Task: estimate the DFT-PBEsol result for Ir2P3N (space group P21).
Answer: reciprocal of the direction-averaged inverse hole effective mass 0.309 mₑ

Task: estimate the DFT-PBEsol result for Na2SnBr4 (space group Cmmm) (remark: doubtful).
Answer: reciprocal of the direction-averaged inverse hole effective mass 1.321 mₑ

Q: What does DFT-r2SCAN give for MgCdHg2Te4 (space group P3m1, No. 156) (remark: doubtful: the gap is so narrow that the bands may be inverted)?
A: The reciprocal of the direction-averaged inverse hole effective mass is 0.093 mₑ.

Q: What does DFT-r2SCAN give for Ba3SrPd4Te4 (space group C2) (-0.75% biaxial strain in the (010) plane)?
A: The reciprocal of the direction-averaged inverse hole effective mass is 0.453 mₑ, the E_strained − E_unstrained is 1.015 meV atom⁻¹ and the average in-plane stress (tensile positive) is -0.689 GPa.